{"compound": "trigonal ReRuCl6", "space_group": "P-31m, #162", "method": "r2SCAN+rVV10", "ΔE_f [eV/atom]": -0.82}
{"compound": "RbAu3Br4", "space_group": "C2/m", "method": "r2SCAN+rVV10", "ΔE_f [eV/atom]": -0.51}
{"compound": "hexagonal CrKO2", "space_group": "P63/mmc, #194", "method": "DFT (PBE)", "ΔE_f [eV/atom]": -1.76}
{"compound": "Ta2VO4", "space_group": "Pnnm", "method": "r2SCAN meta-GGA", "ΔE_f [eV/atom]": -2.47}
{"compound": "orthorhombic SnNi3Si2", "space_group": "Cmc21, #36", "method": "r2SCAN meta-GGA", "ΔE_f [eV/atom]": -0.36}
{"compound": "LiVO3", "space_group": "C2/c", "system": "no spin", "method": "r2SCAN meta-GGA", "ΔE_f [eV/atom]": -2.47}
{"compound": "tetragonal Zn2Ni6CN", "space_group": "P4/mmm, #123", "method": "r2SCAN meta-GGA", "ΔE_f [eV/atom]": -0.11}
{"compound": "B2O3", "space_group": "C2", "expt.": "B2O3 (amorphous): formation enthalpy -297.6 kcal/mol (298 K, glass)", "method": "r2SCAN+rVV10", "ΔE_f [eV/atom]": -2.53}